Computed values

r2SCAN predicts that Zr4Cu2In5 in P2/m, no. 10 has an absorption of a small sphere in water (400 to 700 nm) of 13 μm²/μm³ and an absorption of a small sphere in water (700 to 1350 nm) of 4.6 μm²/μm³.
r2SCAN predicts that ordered NiTe0.5Se0.5 in Amm2, no. 38 has an absorption of a small sphere in water (400 to 700 nm) of 24 μm²/μm³ and an absorption of a small sphere in water (700 to 1350 nm) of 5.3 μm²/μm³.
r2SCAN gives Y12Ni5Ga in Immm, no. 71 an absorption of a small sphere in water (400 to 700 nm) of 18 μm²/μm³ and an absorption of a small sphere in water (700 to 1350 nm) of 5.2 μm²/μm³.
r2SCAN gives Sr3Au2Ga3 in Cmcm, no. 63 an absorption of a small sphere in water (400 to 700 nm) of 39 μm²/μm³ and an absorption of a small sphere in water (700 to 1350 nm) of 6.6 μm²/μm³.
r2SCAN+rVV10 gives RbTaTe3 in P63/mmc, no. 194 an absorption of a small sphere in water (400 to 700 nm) of 20 μm²/μm³ and an absorption of a small sphere in water (700 to 1350 nm) of 7.6 μm²/μm³.
r2SCAN predicts that YCoAl3 in Pnma, no. 62 has an absorption of a small sphere in water (400 to 700 nm) of 14 μm²/μm³ and an absorption of a small sphere in water (700 to 1350 nm) of 7.6 μm²/μm³.
r2SCAN predicts that YNiGa5 in P4/mmm, no. 123 has an absorption of a small sphere in water (400 to 700 nm) of 11 μm²/μm³ and an absorption of a small sphere in water (700 to 1350 nm) of 4.8 μm²/μm³.
r2SCAN+rVV10 gives La2AgSb in P4/mmm an absorption of a small sphere in water (400 to 700 nm) of 18 μm²/μm³ and an absorption of a small sphere in water (700 to 1350 nm) of 7.3 μm²/μm³.